crystal; symmetry; case; method; remark; result
Ge2TeS3; C2; under uniaxial strain of +1% in the [010] direction, other dimensions fixed; WC; -; electron effective mass 0.91 m₀
HgGa6Al; P4/mmm; under 10 GPa; WC; doubtful; average DOS within approximately ±0.2 eV of the Fermi level 0.306 states/eV per atom
CoCr2SnO6; R3; -; SevenNet-0 (machine-learned potential); -; "stiffness matrix element C44 61.65 GPa; ν_H 0.348; polycrystalline longitudinal sound velocity 6.614 km s⁻¹; speed of sound (shear waves, polycrystal) 3.196 km s⁻¹; Debye temperature from elastic constants 481.5 K"
Ba2SrTi3O9; Cm; +3% shear deformation between [001] and [100]; DFT-PBEsol; -; calculated minimum direct band gap 2.350 eV
Rn; Im-3m; -; HSE06+D3; -; atomic volume 76.7 Å3/atom
BaZnPb2; I4/mmm; under uniaxial strain of +1.5% in the [110] direction, other dimensions fixed; DFT-PBEsol; -; "average DOS within approximately ±0.2 eV of the Fermi level 0.484 states/eV per atom; strain energy E_s 1.101 meV/atom; uniaxial stress (tension positive) 0.896 GPa"
Hf2FeIn; P4/mmm; -; r2SCAN+SOC; -; average DOS within approximately ±0.2 eV of the Fermi level 0.784 states/eV per atom
LaMnWO6; Cc; -; PBE+U; -; "a 5.202 Å; unit cell dimension b 9.256 Å; c-axis lattice parameter 10.38 Å; lattice angle β of the conventional cell 91.10 degrees"
ZnSbAs; P3m1; -; DFT-PBEsol; -; lowest zone-center optical phonon frequency (negative if imaginary) 69.28 cm⁻¹
PuIr2Si2; P4/nmm; -; DFT-HSE06; not the ground state; "average DOS within approximately ±0.2 eV of the Fermi level 0.434 states/eV per atom; spin polarization P close to the Fermi level 7.80 %; maximum site-projected spin moment 4.796 Bohr magnetons"
NpSi3; P4/mmm; -; DFT-HSE06; -; "average DOS within approximately ±0.4 eV of the Fermi level 0.451 states/eV per atom; maximum site-projected spin moment 3.044 Bohr magnetons"
PtZnPb2O6; R3; -; mTASK; -; harmonic mean of the directional hole effective masses 1.638 m₀